r²SCAN predicts that Zn$_6$Au$_2$Ti (C2/m) has a reflectivity for light of wavelength 450 nm of 60 %, a reflectivity for light of wavelength 550 nm of 64 %, a reflectivity for light of wavelength 633 nm of 60 % and a reflectivity for light of wavelength 650 nm of 60 %. r²SCAN gives Sn$_4$AuNi$_3$Y$_2$ (P$\bar{4}$m2) a reflectivity for light of wavelength 450 nm of 45 %, a reflectivity for light of wavelength 550 nm of 47 %, a reflectivity for light of wavelength 633 nm of 45 % and a reflectivity for light of wavelength 650 nm of 46 %. r²SCAN predicts that AgCu$_3$Ca$_4$ (Pmm2) has a reflectivity for light of wavelength 450 nm of 58 %, a reflectivity for light of wavelength 550 nm of 71 %, a reflectivity for light of wavelength 633 nm of 64 % and a reflectivity for light of wavelength 650 nm of 64 %. r²SCAN+rVV10 predicts that Y4BiAs2Se (P2/m) has a reflectivity for light of wavelength 450 nm of 34 %, a reflectivity for light of wavelength 550 nm of 32 %, a reflectivity for light of wavelength 633 nm of 31 % and a reflectivity for light of wavelength 650 nm of 31 %.